Calculated properties

MgTa2O6 in P4_2/mnm, #136, P_{O} (site 2 of 2), 1 of 24 replaced | HSE06 hybrid DFT | a-axis lattice constant: 4.784 angstrom | lattice constant c: 9.300 angstrom | average of the 3 shortest interatomic distances from the doping site: 2.387 angstrom | relative change in volume per atom: 3.851 %
SrCa5Mg4 in P4/mmm, #123 | r2SCAN meta-GGA | formation energy: -0.06 eV per atom
Al2GaB3N6 in P31m, #157 | r2SCAN meta-GGA | a-axis lattice constant: 4.961 angstrom | lattice constant c: 4.701 angstrom | crystal density: 3.980 g/cc | average nearest-neighbor distance ⟨dNN⟩: 1.646 angstrom | minimum atomic pair distance r_min: 1.513 angstrom
BaPtAl6 in P4/mmm, #123, neutral V_{Al} (5-fold site), 32 atoms per supercell | HSE06 hybrid DFT | N(E) within ~0.4 eV of EF: 0.276 states/eV per atom
CsIBr2 in R-3m, #166 | r2SCAN+SOC | conduction-band effective mass: 0.91 m_0
Hf2ZrS3Se3 in P31m, sheet, 2 layers | rVV10 | EA: 5.22 eV
SrAu5Zn in I-4m2, #119 | PET-MAD-S 1.6 (machine-learned potential) | formation energy: -0.45 eV per atom
MgGa2SiN4(100) surface in I-42m, #121, 11.4 Å thick layer | GGA-PBEsol | specific surface energy: 3.30 J/m2
AgAlGeSe4 in I-4, #82, neutral V_{Ge}, 35 atoms per supercell | r2SCAN meta-GGA | mean outward relaxation of the nearest neighbours around the defect: -0.441 angstrom | largest host-atom relaxation distance: 0.727 angstrom
Pt2PdSe6 in P-31m, #162, freestanding sheet, 1-layer slab | r2SCAN+rVV10 | EA: 4.65 eV
Cd4SeTe3 in P-4m2, #115, neutral V_{Te} (site 2 of 2), 32 atoms per supercell | GGA-PBEsol | calculated maximum bandgap in the neighbourhood of the Fermi energy: 0.785 eV | calculated highest occupied to lowest unoccupied eigenvalue gap: 0.785 eV
Y3Zn2Si4 in C2/m, #12 | vdW-DF2 | calculated band gap: 0.00 eV